First-principles data

crystal, case, theory, remark, result
the reaction SiH2Br2* → SiH2Br* + Br* on Mo(321), -, r2SCAN+rVV10//rev-vdW-DF2, not checked against measurements, reaction energy with each species adsorbed separately -3.60 eV
gaseous Me2S, name: dimethyl sulfide, binary-encounter-Bethe (BEB) theory on G0W0 levels//ωB97X-D3(BJ), not checked against measurements, 10 eV total electron ionisation (EI) cross-section 0.275 Å²; 12 eV total electron ionisation (EI) cross-section 0.785 Å²; 15 eV total electron ionisation (EI) cross-section 1.86 Å²; 20 eV total electron ionisation (EI) cross-section 4.29 Å²; 30 eV total electron ionisation (EI) cross-section 7.67 Å²; 50 eV total electron ionisation (EI) cross-section 10.2 Å²
interstitial O near the a-HfO2/a-Al2O3 interface, "1.7 Å into the amorphous Al2O3 from interface 1, bonded to 2 Al + 1 Hf at charge +2, bonded to 3 Al at charge -2, Fermi level at the VBM of amorphous HfO2, against O2 molecules", r²SCAN, one site in one model; not checked against measurements, formation energy (q = 0) 0.83 eV
interstitial O in amorphous In-Ga-Zn oxide (In:Ga:Zn = 1:3:2), mean over sites, DD-PBE0 + transition-state theory with r2SCAN prefactors, a learned potential made the glass; not checked against measurements; it may sooner change its charge at most sites; a lower hop is often missed, "log10(rate/s⁻¹) of O-O bond migration to a new O pair, lowest barrier, q = 0, T = 100 °C -7.8; log10(rate/s⁻¹) of O-O bond migration to a new O pair, lowest barrier, q = 0, T = 250 °C -1.8; log10(rate/s⁻¹) of O-O bond migration to a new O pair, lowest barrier, q = 0, T = 400 °C 1.5"
Ca/W co-doped orthorhombic Pbcn HfO2 with 3.12% Ca and 3.12% W on the cation sites, "stress-free, one quasi-random Hf30CaWO64 cell", r2SCAN+rVV10, -, Ca effective coordination number 5.9; mean bond length of calcium atoms 2.265 Å; Hf effective coordination number 5.8; mean bond length of hafnium atoms 2.078 Å; W effective coordination number 5.6; mean bond length of tungsten atoms 1.915 Å
amorphous In-Zn-O with In:Zn = 1:1, "In atom (bonded to 6 O; 3.46 Å from the defect) at interstitial H (charge -1; as H on metal; nearest metals In at 1.9 Å, Zn at 2.0 Å, In at 2.2 Å, In at 3.0 Å and In at 3.4 Å)", LAK on r2SCAN geometries, "such values missed their lab check, which had only other elements; a learned potential made the glass; usually not the lowest form at this charge; includes a lasting rearrangement of the glass", ¹¹⁵In quadrupolar coupling constant C_Q -103 MHz
rhombohedral BaTiO3, "Mo interstitial, with the pure elements as reservoirs", HSE, a lower state may be missing; the guest may have taken a host atom's site; a hybrid suits this metal reservoir poorly; not checked against measurements, formation energy at the VBM for charge state +5 -7.31 eV; formation energy at the VBM for charge state +4 -5.02 eV; formation energy at the VBM for charge state +3 -2.41 eV
planar-constrained hexagonal h-Al0.75Sc0.25N doped with Hf on 6.25% of cation sites and charge-balanced by 2.08% cation vacancies, "clamped to the wurtzite phase's (0001) plane at +2% biaxial strain, one quasi-random Al32Sc12Hf3N48 cell", GGA-PBEsol, not checked against measurements, energy relative to the wurtzite film 64.6 meV per formula unit